First-principles data

Within r2SCAN, Sc4Ir3Ni (I4/mmm) is found to have an a of 4.482 Å and a lattice constant c of 13.03 Å.
Within r2SCAN, YMoN3(110) surface (P2_1/m) (6.0 Å thin film) is found to have a theoretical E_gap of 1.86 eV.
Within PBEsol, the neutral W vacancy in Nb6WAl (Pm-3) (32-atom simulation cell) is found to have a density of states within about 0.4 eV of the Fermi energy of 0.962 states/eV per atom.
Within PBEsol, ZrNi2Ge3 (I4/mmm) is found to have a C33 of 282.6 GPa, a C44 of 82.39 GPa, a Poisson's ratio (Hill) of 0.278, a longitudinal wave velocity of the polycrystalline aggregate of 5.641 km/s, a speed of sound (shear waves, polycrystal) of 3.131 km/s and an elastic-constant Debye temperature T_D of 420.2 K.
Within r2SCAN, RhNiCu2(100) surface (I-4m2) (3.6 Å thin film) (remark: doubtful) is found to have an E_vac − E_F of 4.86 eV.
Within HSE06, Mg3Zn4S7 (Cm) is found to have a theoretical largest spacing between adjacent energy levels near the Fermi level of 3.753 eV and a theoretical energy gap between occupied and unoccupied states of 3.753 eV.
Within PBEsol+DMFT, ReFeP (Pnma) is found to have a theoretical E_gap of 0.00 eV.
Li2CaAg2As2 (R-3m) was studied in PET-OMAD-S (machine-learned potential), where its C44 equals 19.07 GPa, its Poisson's ratio (Hill) equals 0.284, its longitudinal wave velocity of the polycrystalline aggregate equals 4.065 km/s, its speed of sound (shear waves, polycrystal) equals 2.232 km/s and its elastic-constant Debye temperature T_D equals 281.7 K.
Within PET-OMAD-S (machine-learned potential), the neutral Ba vacancy in BaPt2As2 (I4/mmm) (30 atoms per supercell, pure elements as reference) is found to have an E_form of 3.96 eV.
Within PBEsol+DMFT, Mn substituting for Cu in NbMo4Pt2Cu (P-4m2) (1 in 4) is found to have a max. long-lived d moment (PM state) of 2.771 μB and a largest instantaneous d-shell magnetic moment of 3.128 μB.
Within GW (G0W0 from r2SCAN), HfPd2O6 (P-31m) is found to have a theoretical E_gap of 2.48 eV.
Within optB86b-vdW, the neutral Pb vacancy (site 1 of 3) in ordered PbSe0.6Te0.4 (Immm) (30 atoms per supercell, pure elements as reference) (remark: doubtful: it includes the strain energy of another functional's geometry) is found to have an E_form of 2.24 eV.
silver was studied in r2SCAN, where its density of states within about 0.4 eV of the Fermi energy equals 0.283 states/eV per atom.
Within rev-vdW-DF2, a neutral Al vacancy (site 2 of 2) in LiHAlPO5 (P-1) (36-atom cell) (remark: doubtful: differences from other cells or methods may come from unequal k-meshes, smearings or other settings) is found to have a largest local magnetic moment (spin contribution) of 0.547 μB.
Within PBEsol, ordered InP0.25As0.75 (Pmn2_1) is found to have an elastic-constant Debye temperature T_D of 247.8 K.
YScCSe(11-20) surface (R3m) (3.6 Å thin film) was studied in r2SCAN+rVV10, where its surface energy σ equals 1.28 J/m^2.
Within LDA, Ni3Sn4(0001) surface (R-3m) (8.7 Å thin film) is found to have an E_vac − E_F of 4.10 eV.
Within LDA, Ag7AuAl2Sb (Cm) is found to have a density of states within about 0.4 eV of the Fermi energy of 0.300 states/eV per atom.
antiperovskite Cr3GaN was studied in LDA, where its density of states within about 0.4 eV of the Fermi energy equals 1.085 states/eV per atom.
Within OFR2, Hf3TaS2Te6 (P2/m) is found to have a density of states within about 0.4 eV of the Fermi energy of 0.393 states/eV per atom.
YRh2B2C(100) surface (I4/mmm) (5.6 Å thin film) was studied in r2SCAN, where its E_vac − E_F equals 4.24 eV.
Co at the W position in orthorhombic tungsten diphosphide (substituted fraction x = 1/12) was studied in PBEsol+DMFT, where its max. long-lived d moment (PM state) equals 0.270 μB and its largest instantaneous d-shell magnetic moment equals 1.381 μB.
CoNi2InSb(11-20) surface (P-6m2) (8.2 Å thin film) was studied in optB88-vdW, where its surface energy σ equals 1.28 J/m^2.
Within PBEsol, ScCu2Si (Cmcm) is found to have an atomic volume of 14.2 Å³/atom.